[r2SCAN+rVV10] SrYCuTeSe2 in Cmcm: energy separation ΔE to the next valence band = 0.09 eV
[r²SCAN] BaCaGa4 in Imm2, #44: second-order elastic constant C11 = 87.7 GPa, second-order elastic constant C12 = 24.3 GPa, second-order elastic constant C13 = 26.5 GPa, second-order elastic constant C22 = 89.3 GPa, second-order elastic constant C23 = 28.6 GPa, second-order elastic constant C33 = 73.0 GPa
[r²SCAN] ScNi3P2 in C2/m, #12: average interband contribution to Im(ε) in the 800–2500 nm range = 34
[r²SCAN] Ni2Pt5Cu2 in C2/m, #12: magnitude of CQ(Cu) = 5.78 MHz, maximum copper nuclear quadrupole resonance (NQR) frequency = 2.99 MHz
[r²SCAN] Eu(OH)At in Pnma: E(VB) − E(VB−1) in the spin channel of the valence-band maximum = 0.00 eV, depth of the opposite-spin valence-band top below the VBM = 2.85 eV
[HSE06] CsNa2VO4 in I-42m, #121: computed smallest direct gap = 5.38 eV, computed band gap with SOC = 5.14 eV
[r²SCAN] MgSnF6 in P312: cell volume per atom = 12.4 Å3/atom
[r²SCAN] PrZr3F15 in R3m, #160: hole effective mass mh* in the (001) plane = 20 m0, hole effective mass along the c axis = 31 m0
[r2SCAN+rVV10] La6Bi2PTe3 in C2/m: cell volume per atom = 33.6 Å3/atom
[r2SCAN+rVV10] CuC6O6S2F4·6H2O in P-1: TCW = 0.094 K
[r2SCAN+rVV10] Rb4Dy3ScSe8 in R-3m, #166: hole effective mass mh* in the (001) plane = 0.48 m0, hole effective mass along the c axis = 3.5 m0
[r²SCAN] Nb3W4Cr in P4/mmm, #123: cell volume per atom = 16.1 Å3/atom
[r²SCAN] Mg3Ni2Sn2 in R-3m, #166, 119Sn Mössbauer parameters: chemical isomer shift of tin relative to SnO2 or CaSnO3 = 1.75 mm/s, Sn quadrupole splitting = -2.00 mm/s, electric field gradient Vzz at Sn = 24.2 ×10²¹ V/m², tin electric field gradient (EFG) asymmetry parameter = 0.00
[r²SCAN] Y6PuO12 in R-3, #148: computed Eg = 0.99 eV
[r²SCAN] SrNi2Cu in R-3m, #166: net magnetization = 0.046 T, spin polarization ratio at the Fermi level = -37 %
[r2SCAN+rVV10] Rb3CeP2S8 in P21, #4: mean Bader atomic volume of rubidium = 27.8 Å3, mean Bader atomic volume of cerium = 20.0 Å3, mean Bader atomic volume of phosphorus = 9.8 Å3, mean Bader atomic volume of sulfur = 31.5 Å3
[r²SCAN] TiCrGe in I4/mmm: reflectance at 450 nm = 45 %, reflectance at 550 nm = 50 %, reflectance at 633 nm = 57 %, reflectance at 650 nm = 57 %
[r²SCAN] Ti3Ta3Sn2 in R32: cell volume per atom = 18.2 Å3/atom
[r2SCAN+rVV10] Hg2TcI8 in C2/m: electric field gradient Vzz at Tc = 2.50 ×10²¹ V/m², technetium electric field gradient (EFG) asymmetry parameter = 0.10, magnitude of CQ(Tc) = 7.81 MHz, maximum technetium nuclear quadrupole resonance (NQR) frequency = 1.30 MHz
[r2SCAN+SOC] Ba4Sb2O9 in P63/mmc, #194: hole-band spin splitting = 0.00 meV, valence-band spin-splitting coefficient α = 0.00 eV Å, spin splitting ΔCB = 0.00 meV, spin-splitting strength α in the conduction band = 0.00 eV Å
[r²SCAN] Ba2AgAl3 in Cm, #8: 400–700 nm absorption cross section per volume of a sphere in water in the small-particle limit = 18 μm²/μm³, 700–1350 nm absorption cross section per volume of a sphere in water in the small-particle limit = 7.2 μm²/μm³
[r²SCAN] YMg2Ga3 in P-3m1, #164: spectral width of the indefinite-permittivity range = 0.00 eV, average interband contribution to Im(ε) in the 800–2500 nm range = 42
[r²SCAN] Pt5InSi in P4/mmm, #123: density of states at the Fermi energy including spin-orbit interaction = 0.43 per eV per atom
[r2SCAN+rVV10] As2P in Cm, #8: Pugh ratio (K/G) = 1.45, P-wave velocity VP = 3.68 km s⁻¹, transverse elastic wave velocity vt = 2.20 km s⁻¹, Debye sound velocity vD = 2.44 km s⁻¹, Debye temperature (ΘD) = 255 K, glass limit of κ_lat = 0.56 W/(m·K)